1. ordered Ta$_{0.5}$Nb$_{0.5}$C (space group No. 187), Cr incorporated on the Nb sublattice ($\mathrm{Cr_{Nb}}$), on 1 of 8 sublattice sites: r2SCAN+rVV10 (remark: doubtful) total magnetization of the cell 2.366 μ_B